Calculated properties

Task: estimate the fully quasi-harmonic phonons in HSE06 (with r2SCAN's k-mesh correction) result for chalcopyrite MgSiAs2.
Answer: HSE06 fully quasi-harmonic mean linear CTE at 300 K 4.5 10⁻⁶/K

Task: estimate the fully quasi-harmonic phonons in HSE06 (with r2SCAN's k-mesh correction) result for spinel MgCo2O4.
Answer: HSE06 fully quasi-harmonic mean linear CTE at 300 K 4.4 10⁻⁶/K

Task: estimate the fully quasi-harmonic phonons in HSE06 (with r2SCAN's k-mesh correction) result for delafossite CuAlO2 (space group R-3m).
Answer: HSE06 fully quasi-harmonic mean linear CTE at 300 K 6.6 10⁻⁶/K
When it is measured, the linear thermal expansion coefficient is 4.1 10⁻⁶/K (delafossite, along c).

Q: What does fully quasi-harmonic phonons in HSE06 (with r2SCAN's k-mesh correction) give for Be1 Ge1 Li2 S4 (space group I-4)?
A: The HSE06 fully quasi-harmonic mean linear CTE at 300 K is 11.9 10⁻⁶/K.

Q: What does fully quasi-harmonic phonons in HSE06 (with r2SCAN's k-mesh correction) give for B1 O3 Pr1 (space group Pnma)?
A: The HSE06 fully quasi-harmonic mean linear CTE at 300 K is 13.7 10⁻⁶/K.

Task: estimate the fully quasi-harmonic phonons in HSE06 (with r2SCAN's k-mesh correction) result for ordered Mg0.8Cd0.2S (space group I4/m).
Answer: HSE06 fully quasi-harmonic mean linear CTE at 300 K 18.1 10⁻⁶/K

Task: estimate the fully quasi-harmonic phonons in HSE06 (with r2SCAN's k-mesh correction) result for Ca1 O3 Pd1 (space group Cmcm).
Answer: HSE06 fully quasi-harmonic mean linear CTE at 300 K 8.3 10⁻⁶/K